Calculated properties

Interstitial As in Ga3AlP4 in P-43m (an ordered alloy, in the growth that favours it most, with chemical potentials relative to the elements of 0 eV for As) was studied in r²SCAN with HSE06 band edges (remark: a lower state may be missing; not checked against measurements), where its energy of formation for net charge +2 with the electron chemical potential at the VBM equals 2.95 eV, its energy of formation for net charge 0 with the electron chemical potential at the VBM equals 4.27 eV and its energy of formation for net charge -1 with the electron chemical potential at the VBM equals 5.53 eV.
An O atom (bonded to 1 Ga and 2 Zn; 2.80 Å from the defect) at interstitial H (charge -1; as H on metal; nearest metals Zn at 1.6 Å, Zn at 2.0 Å, Zn at 2.7 Å, Zn at 2.9 Å and Zn at 3.0 Å) in amorphous gallium zinc oxide with an atomic Ga:Zn ratio of 1:2 was studied in DFT (r2SCAN) (remark: not checked against measurements; a learned potential made the glass; usually not the lowest form at this charge; includes a lasting rearrangement of the glass; without the cell's charged background, about 0.2 eV higher per unit of positive charge; with the core hole its sign may differ), where its initial-state oxygen 1s core-electron binding energy minus its mean value in the film without defects equals 0.22 eV and its defect-induced initial-state shift in the O 1s binding energy of the same atom equals -0.04 eV.
the transfer of one iodine atom from AlI3* to the surface, leaving AlI2*, on F-modified RhAl(110) (Al/Rh-terminated, 11.9 preadsorbed F/nm²) (1.01 nm² surface supercell) was studied in rev-vdW-DF2 (remark: this method missed its lab check on clean surfaces' barriers; the layer has a lower arrangement that the search missed; the saddle has no imaginary mode on a rigid slab; the surface itself rearranges; counts from the reactant's rearranged layer; may include a further rebuilding of the surface; any barrier to entering the layer is left out), where its Ea,app (from the gas-phase reactant) equals -2.51 eV.
The complex formed by a C dopant on an Al site and a Ge dopant on an Al site (C_Al–Ge_Al) in alpha-aluminium oxide in No. 167 (charge 0, atom: Ge with 6 O at 1.86 to 1.94 Å, part of the defect) was studied in DFT (r2SCAN), where its ground-state Bader charge of Ge equals 2.56 e.
The complex formed by an As antisite on the Ga site and a Be dopant on a Ga site (As_Ga–Be_Ga) in zinc-blende gallium(III) arsenide (charge -1, atom: Be with 4 As at 2.29 Å, part of the defect) was studied in DFT (r2SCAN), where its ground-state Bader charge of Be equals 1.54 e.
The complex formed by a Be dopant on an Al site and a Ti dopant on an Al site (Be_Al–Ti_Al) in wurtzite aluminum nitride (charge +1, spin 1/2, about Cs symmetry, nucleus: N with 4 Al at 1.89 to 1.90 Å, 2.89 Å from the atom with the most spin, mean of 2 alike) was studied in DD-PBE0 on HSE06 geometries, where its ¹⁴N Fermi contact hyperfine constant equals 3.43 MHz, its nitrogen-14 anisotropic hyperfine parameter (A∥ − a)/2 equals 2.49 MHz, its e²Qq/h (¹⁴N) equals 0.20 MHz and its site spin magnetisation (Voronoi-cell integration) equals 0.043 electrons.
An In atom (with a share of the trapped electrons; neighbours O at 2.12, 2.12 and 2.14 Å; nearest metal Ga at 2.69 Å; 2.64 Å from the defect) at interstitial H (charge -1; as a hydroxyl; nearest metals In at 2.6 Å, In at 2.6 Å, In at 2.8 Å, In at 2.9 Å and Zn at 2.9 Å) in non-crystalline In–Ga–Zn oxide with [In]:[Ga]:[Zn] = 10:1:1 was studied in DFT (r2SCAN) (remark: such values missed their lab check, which had only other elements; a learned potential made the glass; metals trap two of the electrons, and in HSE06 such forms are almost never as stable as charge +1; includes a lasting rearrangement of the glass), where its ¹¹⁵In quadrupolar coupling constant C_Q equals 245 MHz and its EFG asymmetry parameter η equals 0.65.
Within DFT (r2SCAN), one impact of a neutral 50 eV Ar atom on bare Si(100), with buckled dimers (p(2×2)) (incident along the normal, on a line that passes 1.79 Å from Si at the top and 0.84 Å from Si 1.4 Å below the top, slab at 0 K) (remark: not checked against measurements; not converged with the k-mesh; one trajectory, not a mean) is found to have an E_final − E_initial (relaxed slab + outgoing species at rest vs. untouched slab + free projectile) of 11.71 eV.
The 15 O atoms (those within 4 Å of the defect) at an O vacancy holding one H (charge +1; as H on metal; the missing O was bonded to 1 Ga and 3 Zn; nearest metals Zn at 1.9 Å, Ga at 2.0 Å, Zn at 2.0 Å, Zn at 2.4 Å and Zn at 3.1 Å) in amorphous Ga-Zn oxide (Ga:Zn = 1:5) was studied in DFT (r2SCAN) (remark: not checked against measurements; a learned potential made the glass; without the cell's charged background, about 0.2 eV higher per unit of positive charge), where its average O 1s XPS binding-energy shift (initial-state approximation, referenced to the same atoms without the defect) equals -0.20 eV.
Within rev-vdW-DF2, the transition state for P diffusion into Al/Sc-terminated Al3Sc(111) (1.1 P/nm², most stable subsurface site at depth ≤ 2.15 Å ↔ most stable site at depth 2.15–4.3 Å) (remark: the saddle leads to a state with a displaced host atom) is found to have a largest shift in a host atom's position of 0.79 Å and an energy cost of distorting the host lattice of 1.90 eV.
N at a vacancy trap on the Ta sublattice of tantalum disilicide (TaSi2) in No. 180 was studied in DFT (r2SCAN) (remark: not checked against measurements), where its common logarithm of the vacancy content per matrix atom that puts half of the N in N–vacancy complexes at 100 °C equals -14.1, its common logarithm of the vacancy content per matrix atom that puts half of the N in N–vacancy complexes at 400 °C equals -8.1 and its common logarithm of the vacancy content per matrix atom that puts half of the N in N–vacancy complexes at 800 °C equals -5.3.
Within DFT (LDA), Ga2SSe (GaSe structure) bilayer, AbbA BaaB, layers ordered Se-Ga-Ga-S then S-Ga-Ga-Se going up (sites labeled bottom to top, uppercase for anions and lowercase for cations) (remark: not checked against measurements) is found to have a valence-band maximum (VBM) vs. vacuum above the slab of -5.756 eV and a vacuum-aligned CBM (top-side vacuum reference) of -3.925 eV.
An H atom (neighbours Zn at 1.61 Å (which has 3 O), Zn at 1.80 Å (3 O); nearest O at 2.65 and 2.66 Å) at an O vacancy holding one H (charge -1; as H on metal; the missing O was bonded to 2 In and 2 Zn; nearest metals Zn at 1.5 Å, In at 1.7 Å, Zn at 2.1 Å, In at 2.5 Å and In at 3.5 Å) in non-crystalline In–Ga–Zn oxide with [In]:[Ga]:[Zn] = 2:1:3 was studied in LAK on r²SCAN geometries (remark: such values missed their lab check, which had only other elements; a learned potential made the glass; it may ionize in a larger cell; metals trap two of the electrons, and in HSE06 such forms are almost never as stable as charge +1), where its ²H quadrupolar coupling constant (C_Q) equals 0.057 MHz and its EFG asymmetry parameter η equals 0.51.
The complex formed by a Ca dopant on a Ga site and a Sn dopant on a Ga site (Ca_Ga–Sn_Ga) in hexagonal gallium(III) nitride (ground-state configuration in each charge state) was studied in DFT (r2SCAN) (remark: not checked against measurements), where its P_min (q = 0), lowest principal value of the elastic dipole tensor Pij (P > 0 for expansion) equals 17.4 eV, its second-largest principal component of the elastic dipole tensor for charge state 0 (positive if the defect expands the lattice) equals 23.3 eV and its largest principal value of the elastic dipole tensor in charge state 0 (positive for lattice expansion) equals 23.5 eV.
Within DFT (r2SCAN), Zr-substituted GaN (P63mc, Ga-site dopant fraction 2.78%, dopant concentration 1.2×10²¹ cm⁻³) (neutral dopant in a 3m configuration, repeated periodically, cell clamped at the dopant-free r2SCAN lattice) (remark: not checked against measurements) is found to have a mean nearest-neighbour distance of zirconium of 2.049 Å, a shortest bond length around Zr of 2.045 Å, a max. Zr NN distance of 2.060 Å, a Zr offset from the regular lattice position of 0.04 Å and an average nearest-neighbor distance of the replaced atom in the undoped crystal of 1.948 Å.
Within r²SCAN+rVV10 on rescaled PBEsol geometries, the [001] step on the (110) surface of tungsten disilicide (WSi2) (C11b structure, unreconstructed, one layer high, from the vicinal (320) surface with terraces 11.3 Å wide) (remark: such dipoles came out smaller than the few measured ones) is found to have an electric dipole moment of one repeat length of step (positive for work function change ΔΦ < 0) of -0.571 D.
An O atom (bonded to 3 In and 1 Zn; 3.60 Å from the defect) at an O vacancy (charge 0; the missing O was bonded to 1 In and 2 Zn; nearest metals Zn at 1.6 Å, Zn at 1.6 Å, In at 1.8 Å, In at 3.1 Å and In at 3.6 Å) in amorphous indium zinc oxide with an atomic In:Zn ratio of 5:1 was studied in DFT (r2SCAN) (remark: such values missed their lab check; a learned potential made the glass), where its electric quadrupole coupling constant C_Q of the O-17 nucleus equals 2.40 MHz and its EFG asymmetry parameter η equals 0.41.
Within rev-vdW-DF2, an ordered monolayer of the carboxylic acid C12H22O2 (R-COOH → RCOO* + ½ H2, R = undec-10-enyl) on bare W(110) (4.04 molecules per nm², 2 per cell) (remark: this kind of calculation missed its lab check; such tilts were far too large; a carboxylate has bent over, and binds through its carbon too) is found to have an average inclination of the tails to the substrate normal of 44 degrees.
Within DD-PBE0 on HSE06 geometries, the complex formed by a Si antisite on the Hf site and a Hf vacancy (Si_Hf–V_Hf) in hafnium orthosilicate (HfSiO4) in No. 141 (charge -1, spin 1/2, about C1 symmetry, nucleus: Si with 4 O at 1.59 to 1.67 Å, part of the defect, 3.94 Å from the atom with the most spin) (remark: the isotropic part lacks core polarization) is found to have a Fermi-contact hyperfine coupling a for silicon-29 of 0.02 MHz and an anisotropic ²⁹Si hyperfine constant b (A∥ = a + 2b) of -0.22 MHz.
Within transition-state theory with Eckart tunneling on ωB97M-V//ωB97X-D3(BJ), gas-phase Ir(EtCp)(CO)_2 + OH ⟶ Ir(cyclo[C(CH2CH2)CHCHCHCH])(CO)2 + H2O (remark: not checked against measurements) is found to have a base-10 logarithm of the high-pressure-limit probability of reaction per collision at 100 °C of -3.7, a base-10 logarithm of the high-pressure-limit probability of reaction per collision at 200 °C of -3.9, a base-10 logarithm of the high-pressure-limit probability of reaction per collision at 300 °C of -3.9 and a base-10 logarithm of the high-pressure-limit probability of reaction per collision at 400 °C of -3.9.
The band of the O-H stretch of weakly hydrogen-bonded OH bonded to Si (the higher in wavenumber of 2 such; 2 modes per cell) at the reacting site before the step O-H* + Mo(NtBu)2(NMe2)2 → O-Mo(NtBu)2(NMe2)* + HNMe2 on α-cristobalite SiO2(101) with 4.9 single silanols per nm² (1.6 nm² cell) was studied in DFT (PBEsol), where its bond length averaged over the stretching bonds equals 0.979 Å.
Within HSE06 on r²SCAN geometries, an O atom (bonded to 2 In and 2 Zn; 3.09 Å from the defect) at interstitial H (charge -1; as H on metal; nearest metals In at 1.8 Å, In at 1.9 Å, Zn at 2.7 Å, Zn at 3.4 Å and In at 3.4 Å) in non-crystalline In–Ga–Zn oxide with [In]:[Ga]:[Zn] = 5:1:3 (remark: such values missed their lab check; a learned potential made the glass; usually not the lowest form at this charge; includes a lasting rearrangement of the glass) is found to have an electric quadrupole coupling constant C_Q of the O-17 nucleus of 2.98 MHz.
Within TASK, a vacant Si site near the boundary between Si3N4 and a Si(111) substrate (4.6 Å deep on the Si side of interface 1, 4 Si bonds at the site) (remark: one site in one model; a nearby site is lower; a lower state of another sort isn't counted; the same calculation in HSE06 missed its lab check) is found to have an ε(0/-1) − E_VBM, Si of 0.65 eV.
Within r²SCAN on rescaled PBEsol geometries, a free-standing 1.1 nm thick (110) film of Co in Fm-3m (9 atomic layers, 300 K, current along [1-10]) (remark: not checked against measurements; a lower magnetic state may have been missed) is found to have a width-normalised ballistic conductance for a chemical potential shift of -0.2 eV of 19.1 G₀/nm, a width-normalised ballistic conductance for a chemical potential shift of -0.1 eV of 18.9 G₀/nm, a width-normalised ballistic conductance for a chemical potential shift of +0.1 eV of 18.1 G₀/nm and a width-normalised ballistic conductance for a chemical potential shift of +0.2 eV of 18.6 G₀/nm.
Within DD-PBE0 on HSE06 geometries, the complex formed by a C dopant on an O site and a La dopant on a Hf site (C_O–La_Hf) in HZO (HfZrO4) in No. 7 (polar orthorhombic phase, Hf and Zr in alternate (001) planes, charge 0, spin 1/2, on the O site with 2 Hf and 2 Zr at a mean 2.19 Å, about C1 symmetry, nucleus: Zr with 7 O at 2.00 to 2.58 Å and 1 C at 2.15 Å, 2.15 Å from the atom with the most spin) (remark: this charge is never the stable one; the isotropic part is numerically unsure by about 3 MHz; the isotropic part lacks core polarization) is found to have an isotropic hyperfine parameter a for zirconium-91 of 9.03 MHz.
Within B2GP-PLYP-D3(BJ)//ωB97X-D3(BJ), gaseous Cu(thd)2 (name: bis(2,2,6,6-tetramethyl-3,5-heptanedionato)copper) (remark: not checked against measurements; a ground state's spin is unsure) is found to have an IE_ad of 7.66 eV.
Within DFT (r2SCAN), Ti-site K in amorphous TiN (mean across local environments, one per site) (remark: not checked against measurements; a learned potential made the glass; some hops differ from the host atom's; only 2 sites gave a value; sites were chosen for an easy hop of the host's atom) is found to have an E_bind to an adjacent Ti vacancy (> 0 for attraction) of -0.02 eV and an activation energy offset from titanium self-diffusion by vacancy hopping (migration energy difference minus vacancy binding energy) of 0.01 eV.
Within LAK on r²SCAN geometries, AlSb (F-43m) with 6.25% of the Sb atoms replaced by C (1.1×10²¹ cm⁻³) (without spin-orbit coupling, r2SCAN+rVV10 cell size and shape kept as before doping, periodically spaced neutral dopants) (remark: not checked against measurements) is found to have a Fermi level position below the valence band maximum of the undoped host at the same hole concentration with a jellium background of 0.280 eV.
The reaction H2S(g) → S(surface) + H2(g) on S adsorbed on clean Ge(100)-p(2×2) with tilted dimers, 3.1 atoms/nm² (surface unit cell of 1.28 nm²) was studied in HSE06//r²SCAN+rVV10 (remark: r2SCAN+rVV10 missed its lab check on metals; a rebuilt layer, which a real surface needn't reach), where its mean ΔE_rxn from zero up to this coverage equals -0.66 eV.
a single Hf-for-Si substitution 2.8 Å deep in the Si/Ti-terminated C54-TiSi2(131) slab (indexed with a < b < c) was studied in rev-vdW-DF2, where its Hf height above the topmost atoms of the clean surface equals -2.88 Å, its Δr(Hf) relative to the lattice site equals 0.13 Å, its shortest Hf–Si distance equals 2.66 Å, its shortest Hf–Ti distance equals 2.71 Å, its Bader charge of the hafnium atom equals 0.86 e and its largest shift in a host atom's position equals 0.25 Å.
the decomposition of surface-bound BH3 to surface-bound BH2 and H on Mo(321) with 16.2 coadsorbed B atoms per nm² (1.11 nm² surface supercell) was studied in harmonic transition-state theory on RPBE//rev-vdW-DF2 (remark: the barrier may be too high, as the path starts above the reactants' lowest state; the surface itself rearranges; the layer rearranges into a higher form than its reference, and a lower one may exist; the search may have missed a lower arrangement of the layer), where its 200 °C forward rate constant, log10(k/s⁻¹) equals 6.7, its 300 °C forward rate constant, log10(k/s⁻¹) equals 7.8, its 400 °C forward rate constant, log10(k/s⁻¹) equals 8.6, its log10 kb (s⁻¹ per site, unit coverages) at 300 °C equals 7.0 and its base-10 logarithm of the reactive sticking coefficient at 300 °C equals 0.0.
Within binary-encounter-Bethe (BEB) theory on G0W0 levels//ωB97X-D3(BJ), gaseous ClF5 (name: chlorine pentafluoride) (remark: not checked against measurements) is found to have a total electron-impact ionization cross section at 15 eV of 0.0564 Å², a total electron-impact ionization cross section at 20 eV of 1.02 Å², a total electron-impact ionization cross section at 30 eV of 3.59 Å², a total electron-impact ionization cross section at 50 eV of 6.69 Å², a total electron-impact ionization cross section at 70 eV of 8.09 Å² and a total electron-impact ionization cross section at 100 eV of 8.80 Å².